compound & symmetry & theory & cell volume per atom [Å3/atom] \\
\hline
Hg4ZnS5 & I-4m2 & PET-OMAD-S (machine-learned potential) & 24 \\